Computed values

A C atom (in a molecule with no bond to the surface; bonded to 3 H and C; one of 4 alike) of intact adsorbed SiH2(NEt2)2 on hydroxylated α-Al2O3 (0001) facet with bridge-bonded OH at a surface concentration of 15.3/nm² (areal coverage of 0.73 per square nanometer) was studied in PBEsol ΔSCF on r²SCAN+rVV10 geometries (remark: not checked against measurements), where its core-level C 1s binding-energy shift (relative to C bonded to 3 H and C in gaseous SiH2(NEt2)2) equals -1.01 eV.
Within PBEsol ΔSCF on r²SCAN+rVV10 geometries, a C atom (in C6H20AlN3; bonded to 3 H and N; C-N 1.45 Å) of reacted Al(NMe2)3 (turned into C6H20AlN3 (with H2 from the slab, on O)) on α-quartz SiO2(0001) with 9.7 geminal silanols per nm² (coverage 0.70 per nm²) (remark: not checked against measurements; other products may be lower) is found to have a core-level C 1s binding-energy shift (relative to C bonded to 3 H and N in gaseous Al(NMe2)3) of 0.08 eV.
A C atom (bonded to H and 2 C; one of 3 alike) of intact adsorbed HfCp(NMe2)3 on HfO2(001) (monoclinic, hydroxylated, bridging OH at 7.6 nm⁻²) (areal coverage of 0.95 per square nanometer) was studied in HSE06 ΔSCF on r²SCAN+rVV10 geometries (remark: not checked against measurements; partly dissociated, with a bond stretched by over 18%; at best metastable, as a reacted form is lower), where its core-level C 1s binding-energy shift (relative to C bonded to H, 2 C and Hf in gaseous HfCp(NMe2)3) equals -1.53 eV.
Within r²SCAN ΔSCF on r²SCAN+rVV10 geometries, a C atom (bonded to 3 H and N) of intact adsorbed MeNH2 on adsorbate-free Ir (111) facet (areal coverage of 0.98 per square nanometer) (remark: not checked against measurements) is found to have a core-level C 1s binding-energy shift (relative to C bonded to 3 H and N in gaseous MeNH2, after adding the adsorbate-free surface's work function) of -0.46 eV, an initial-state part of the C 1s shift (relative to C bonded to 3 H and N in gaseous MeNH2, after adding the adsorbate-free surface's work function) of 2.05 eV and a final-state (screening) part of the C 1s shift (relative to C bonded to 3 H and N in gaseous MeNH2, after adding the adsorbate-free surface's work function) of -2.51 eV.
Within r²SCAN ΔSCF on r²SCAN+rVV10 geometries, a C atom (in a molecule with no bond to the surface; bonded to 3 H and In; one of 3 alike) of intact adsorbed InMe3 on Ru(0001)-(1×1)-H with H in all fcc hollows (areal coverage of 0.99 per square nanometer) (remark: not checked against measurements) is found to have a core-level C 1s binding-energy shift (relative to C bonded to 3 H and In in gaseous InMe3, after adding the adsorbate-free surface's work function) of -1.70 eV, an initial-state part of the C 1s shift (relative to C bonded to 3 H and In in gaseous InMe3, after adding the adsorbate-free surface's work function) of 0.05 eV and a final-state (screening) part of the C 1s shift (relative to C bonded to 3 H and In in gaseous InMe3, after adding the adsorbate-free surface's work function) of -1.75 eV.
Within PBEsol ΔSCF on HSE06 geometries, a C atom (bonded to 4 Si at 1.85 to 1.94 Å; 2.9 Å from the defect's centre; 0.7 Å into the 4H-SiC from the interface) at an O vacancy (charge 0; 2.2 Å into the amorphous SiO2 from the interface) in a stack of SiO2 on a 4H-SiC(11-20) substrate (remark: atoms' shifts narrowly missed their lab check; one small model of the interface) is found to have a core-level C 1s binding-energy shift (relative to the mean line inside the 4H-SiC without the defect) of 0.14 eV, an initial-state part of the C 1s shift (relative to the mean line inside the 4H-SiC without the defect) of -0.02 eV and a final-state (screening) part of the C 1s shift (relative to the mean line inside the 4H-SiC without the defect) of 0.16 eV.
A C atom (bonded to H, C and Co, and to 3 Cu of the surface) of intact adsorbed dicobalt hexacarbonyl tert-butylacetylene on adsorbate-free Cu (111) facet (areal coverage of 0.67 per square nanometer) was studied in RPBE ΔSCF on r²SCAN+rVV10 geometries (remark: not checked against measurements; partly dissociated, with a bond stretched by over 18%), where its core-level C 1s binding-energy shift (relative to C bonded to H, C and 2 Co in gaseous CCTBA, after adding the adsorbate-free surface's work function) equals -2.04 eV.
Within PBEsol ΔSCF on r²SCAN+rVV10 geometries, a C atom (bonded to H and 2 C, and to N of the surface) of intact adsorbed RuCp2 on beta-Si3N4 (0001) (clean surface) (areal coverage of 0.67 per square nanometer) (remark: not checked against measurements; the surface is metastable, as it has a lower form; partly dissociated, with a bond stretched by over 18%) is found to have a core-level C 1s binding-energy shift (relative to C bonded to H, 2 C and Ru in gaseous RuCp2) of 1.20 eV.
Within HSE06 ΔSCF on r²SCAN+rVV10 geometries, a C atom (bonded to 3 H and N; C-N 1.46 Å; one of 7 alike) of intact adsorbed Zr(NMe2)4 on ZrO2(-111) (monoclinic, hydroxylated, bridging OH at 4.5 nm⁻²) (areal coverage of 0.75 per square nanometer) (remark: not checked against measurements; a bond of the surface opens) is found to have a core-level C 1s binding-energy shift (relative to C bonded to 3 H and N in gaseous Zr(NMe2)4, a mean over 8 such atoms) of -1.04 eV.
A C atom (in C2H6N; bonded to 3 H and N; one of 2 alike) of reacted Hf(NMe2)4 (split into C6H18HfN3 (on Mo and O) and C2H6N (on Mo)) on O-covered Mo(110) (0.50 ML, threefold sites, 2×1) (areal coverage of 0.89 per square nanometer) was studied in RPBE ΔSCF on r²SCAN+rVV10 geometries (remark: not checked against measurements; other products may be lower), where its core-level C 1s binding-energy shift (relative to C bonded to 3 H and N in gaseous Hf(NMe2)4, a mean over 8 such atoms, after adding the adsorbate-free surface's work function) equals -0.72 eV.
A F-on-C substitution next to antisite C on the Si sublattice in 4H-SiC (space group P6_3mc, #186) (4H polytype, charge -3, on the Si site with 4 C at 1.89 to 1.90 Å, atom: C with 3 Si at 1.76 to 1.77 Å, 2.4 Å from the defect) was studied in HSE06 ΔSCF on r²SCAN geometries (remark: such values missed their lab check), where its core-level C 1s binding-energy shift (relative to the same site in the perfect crystal) equals -3.34 eV and its core-level C 1s binding-energy shift (relative to the mean over C's sites in the perfect crystal) equals -3.31 eV.